Computed values

formula & symmetry & theory & result & lab value \\
\hline
C40 niobium disilicide & - & r2SCAN & energy of formation -0.53 eV/atom & formation enthalpy = -138.1 kJ/mol (hexagonal, 298 K) \\
ZnAu2SnTe4 & I-42m & r2SCAN+rVV10 & net moment 0.00 μB/atom & - \\